Simulation summary

| Formula | Case | Functional | Remark | Result |
|---|---|---|---|---|
| amorphous oxide of In and Ga in the atomic ratio 1:2 | O atom (bonded to 3 Ga at 1.86 to 2.07 Å), defect-free, quenched sample 4 | r²SCAN with semicore states | such values missed their lab check; a learned potential made the glass; the sign means little, as η is near 1 | electric quadrupole coupling constant C_Q of the O-17 nucleus 5.48 MHz |
| amorphous In-Zn oxide (In:Zn = 1:5) | O atom (neighbours Zn at 1.88 Å (which has 4 O), Zn at 1.93 Å (4 O), In at 2.07 Å (5 O); 3.32 Å from the defect) at an O vacancy (charge 0; the missing O was bonded to 3 In; nearest metals In at 1.8 Å, In at 1.9 Å, In at 2.3 Å, Zn at 3.1 Å and Zn at 3.2 Å) | r²SCAN with a full core hole | such values missed their lab check; a learned potential made the glass | defect-induced shift of the same atom's O K-edge onset -0.55 eV; shift in the center of gravity of the O K-edge absorption relative to the same atom without the defect 0.15 eV |
| reaction NiCl2 + (CH3)2NNH2 → Ni(CH3N(CH3)NH)Cl + HCl in the gas phase | - | CCSD(T)//ωB97X-D3(BJ) | the same calculation in ωB97M-V missed its lab check on transition metals' reaction enthalpies; a large T1 diagnostic; a ground state's spin is unsure | Δ$_r$H(298 K) 28.3 kJ mol⁻¹ |
| an O vacancy near the interface of amorphous Y2O3 on amorphous SiO2 | 1.3 Å into the amorphous Y2O3 from interface 1, at a site bonded to 4 Y | TASK | one site in one model; the same calculation in HSE06 missed its lab check | E(+1/0) − E$_V$, with E$_V$ of amorphous Y$_2$O$_3$ 3.83 eV |